DFT results

Calculations on B2 Co1 Ir1 La2 [No. 4] with r2SCAN meta-GGA yield a r2SCAN square-wire resistivity ρ (w = 8 nm, T = 300 K) of 125.8 μΩ·cm.
With Boltzmann equation in r2SCAN, we obtain for zinc-blende CdS [F-43m] (temperature: 300, grain: 50) an average lattice thermal conductivity at room temperature from the Boltzmann transport equation with r2SCAN of 14.92 W/(m·K), a r2SCAN BTE phonon thermal conductivity κph in the direction of poorest heat conduction at room temperature of 14.92 W/(m·K), a κph anisotropy ratio (max/min, 300 K, r2SCAN-BTE) of 1.00, a mean relative phonon linewidth at room temperature (BTE, r2SCAN) of 0.80 %, a coherence fraction κC/(κP + κC) at room temperature from r2SCAN BTE calculations of 0.70 % and an average lattice thermal conductivity at room temperature for a grain size of 50 nm (r2SCAN) of 4.8 W/(m·K). In experiments on CdS (P63mc), the thermal conductivity is 15.9 W/(m K) (287 K).
With Boltzmann equation in PET-MAD, on a structure that the potential relaxed and DFT didn't, we obtain for Cu2 O2 Sr1 [No. 141] (temperature: 300) a fractional contribution of the wave-like channel to κph at room temperature from the BTE using a machine-learning potential (MLP) of 14.75 %, a relative contribution of four-phonon processes to the scattering of heat-carrying modes at room temperature, from the Boltzmann transport equation with a machine-learned potential of 18.0 %, a phonon MFP at 50% of cumulative κL at room temperature from the Boltzmann transport equation with an MLIP of 7.8 nm, a κph(300 K) along a from Boltzmann transport with a machine-learned force field of 2.15 W/(m·K), a lattice thermal conductivity along the b axis at room temperature from the Boltzmann transport equation with a machine-learning potential of 2.15 W/(m·K) and a κph ∥ c (300 K, BTE, ML potential) of 2.49 W/(m·K).
With HSE06 hybrid DFT, we obtain for Ga2 Hg1 S2 [No. 166] a calculated minimum direct band gap of 1.71 eV.
With r2SCAN meta-GGA, we obtain for Ba2 La1 N4 P1 [No. 11] a formation enthalpy of -1.2 eV atom⁻¹.
Calculations on Ca3 Ce3 La7 N13 [No. 8] with r2SCAN meta-GGA yield a formation enthalpy of -1.5 eV atom⁻¹.
With r2SCAN meta-GGA, we obtain for the (100) facet of TiN (titanium mononitride) a WF of 2.7 eV. In experiments on TiN (Fm-3m), the work function is 3.74 eV (approximate value).
With HSE06 hybrid DFT, we obtain for BeO [F-43m] a calculated minimum direct band gap of 9.52 eV. Experiment gives BeO (bromellite, P63mc) a band gap of 10.2 eV.